tin–gold neutral-atom pair in isolation, state: lowest found, energy reference: free atoms by scalar-relativistic r2SCAN (remark: not checked against measurements) → interaction energy (0.4 Å apart) 8580.8 eV, interaction energy (0.45 Å apart) 5981.7 eV, interaction energy (0.5 Å apart) 4316.3 eV, interaction energy (0.6 Å apart) 2410.0 eV, interaction energy (0.7 Å apart) 1391.7 eV, interaction energy (0.8 Å apart) 826.0 eV
an isolated pair of neutral Ba and Pb atoms, lowest electronic state found, relative to the separate atoms by scalar-relativistic PBE0 (remark: not checked against measurements; lacks spin-orbit coupling, which matters here) → interaction energy (2 Å apart) 8.633 eV, interaction energy (2.2 Å apart) 3.531 eV, interaction energy (2.4 Å apart) 1.095 eV, interaction energy (2.6 Å apart) -0.142 eV, interaction energy (2.8 Å apart) -0.874 eV
an isolated pair of neutral Al and Mo atoms, lowest electronic state found, relative to the separate atoms by scalar-relativistic PBE0 (remark: not checked against measurements) → interaction energy (0.5 Å apart) 1070.5 eV, interaction energy (0.6 Å apart) 599.2 eV, interaction energy (0.7 Å apart) 365.4 eV, interaction energy (0.8 Å apart) 236.2 eV, interaction energy (0.9 Å apart) 156.2 eV, interaction energy (1 Å apart) 102.6 eV
fluorine–lutetium neutral-atom pair in isolation, state: lowest found, energy reference: free atoms by scalar-relativistic r2SCAN (remark: not checked against measurements) → interaction energy (1.1 Å apart) 30.53 eV, interaction energy (1.2 Å apart) 16.07 eV, interaction energy (1.3 Å apart) 6.710 eV, interaction energy (1.4 Å apart) 0.678 eV, interaction energy (1.5 Å apart) -3.095 eV, interaction energy (1.6 Å apart) -5.341 eV
an isolated pair of neutral Sr and Xe atoms, lowest electronic state found, relative to the separate atoms by scalar-relativistic MP2 (remark: not checked against measurements) → interaction energy (1.5 Å apart) 53.16 eV, interaction energy (1.6 Å apart) 38.66 eV, interaction energy (1.8 Å apart) 20.77 eV, interaction energy (2 Å apart) 11.26 eV, interaction energy (2.2 Å apart) 6.121 eV, interaction energy (2.4 Å apart) 3.346 eV
manganese–technetium neutral-atom pair in isolation, state: lowest found, energy reference: free atoms by scalar-relativistic LDA (remark: not checked against measurements) → interaction energy (0.6 Å apart) 966.7 eV, interaction energy (0.7 Å apart) 522.1 eV, interaction energy (0.8 Å apart) 286.9 eV, interaction energy (0.9 Å apart) 162.6 eV, interaction energy (1 Å apart) 93.08 eV, interaction energy (1.1 Å apart) 52.31 eV
an isolated pair of neutral Na and Si atoms, lowest electronic state found, relative to the separate atoms by scalar-relativistic PBE0 (remark: not checked against measurements) → interaction energy (0.1 Å apart) 11448.6 eV, interaction energy (0.125 Å apart) 8040.0 eV, interaction energy (0.15 Å apart) 5940.7 eV, interaction energy (0.2 Å apart) 3532.6 eV, interaction energy (0.25 Å apart) 2232.7 eV, interaction energy (0.3 Å apart) 1478.2 eV
calcium–vanadium neutral-atom pair in isolation, state: lowest found, energy reference: free atoms by scalar-relativistic r2SCAN (remark: not checked against measurements; r2SCAN's free V atom has a configuration that isn't the lowest in CCSD(T)) → interaction energy (1.4 Å apart) 13.02 eV, interaction energy (1.5 Å apart) 8.124 eV, interaction energy (1.6 Å apart) 4.943 eV, interaction energy (1.8 Å apart) 1.661 eV, interaction energy (2 Å apart) 0.251 eV, interaction energy (2.2 Å apart) -0.417 eV
chlorine–titanium neutral-atom pair in isolation, state: lowest found, energy reference: free atoms by scalar-relativistic r2SCAN (remark: not checked against measurements; r2SCAN's free Ti atom has a configuration that isn't the lowest in CCSD(T)) → interaction energy (0.8 Å apart) 190.6 eV, interaction energy (0.9 Å apart) 115.8 eV, interaction energy (1 Å apart) 73.25 eV, interaction energy (1.1 Å apart) 48.64 eV, interaction energy (1.2 Å apart) 31.77 eV, interaction energy (1.3 Å apart) 19.72 eV
carbon–lanthanum neutral-atom pair in isolation, state: lowest found, energy reference: free atoms by scalar-relativistic CCSD(T) (remark: not checked against measurements; less sure, as one determinant describes the pair poorly) → interaction energy (0.3 Å apart) 2557.9 eV, interaction energy (1.1 Å apart) 34.27 eV
boron–bismuth neutral-atom pair in isolation, state: lowest found, energy reference: free atoms by scalar-relativistic r2SCAN (remark: not checked against measurements; lacks spin-orbit coupling, which matters here) → interaction energy (0.8 Å apart) 146.4 eV, interaction energy (0.9 Å apart) 91.69 eV, interaction energy (1 Å apart) 58.54 eV, interaction energy (1.1 Å apart) 37.60 eV, interaction energy (1.2 Å apart) 23.92 eV, interaction energy (1.3 Å apart) 14.78 eV
beryllium–niobium neutral-atom pair in isolation, state: lowest found, energy reference: free atoms by scalar-relativistic LDA (remark: not checked against measurements) → interaction energy (1.4 Å apart) 4.445 eV, interaction energy (1.5 Å apart) 2.543 eV, interaction energy (1.6 Å apart) 1.261 eV, interaction energy (1.8 Å apart) -0.307 eV, interaction energy (2 Å apart) -1.332 eV, interaction energy (2.2 Å apart) -1.623 eV
boron–arsenic neutral-atom pair in isolation, state: lowest found, energy reference: free atoms by scalar-relativistic LDA (remark: not checked against measurements) → interaction energy (1.4 Å apart) -0.514 eV, interaction energy (1.5 Å apart) -2.389 eV, interaction energy (1.6 Å apart) -3.359 eV
neon–tantalum neutral-atom pair in isolation, state: lowest found, energy reference: free atoms by scalar-relativistic Hartree-Fock (remark: not checked against measurements) → interaction energy (0.25 Å apart) 6975.2 eV, interaction energy (0.3 Å apart) 4490.8 eV, interaction energy (0.35 Å apart) 2974.7 eV, interaction energy (0.4 Å apart) 2049.6 eV, interaction energy (0.45 Å apart) 1459.8 eV, interaction energy (0.5 Å apart) 1062.6 eV
cobalt–technetium neutral-atom pair in isolation, state: lowest found, energy reference: free atoms by scalar-relativistic PBE0 (remark: not checked against measurements) → interaction energy (0.6 Å apart) 1000.2 eV, interaction energy (0.7 Å apart) 534.9 eV, interaction energy (0.8 Å apart) 298.4 eV, interaction energy (0.9 Å apart) 173.0 eV, interaction energy (1 Å apart) 102.3 eV, interaction energy (1.1 Å apart) 60.33 eV
an isolated pair of neutral La and W atoms, lowest electronic state found, relative to the separate atoms by scalar-relativistic CCSD(T) (remark: not checked against measurements) → interaction energy (0.4 Å apart) 8759.1 eV, interaction energy (0.7 Å apart) 1368.2 eV, interaction energy (0.8 Å apart) 810.1 eV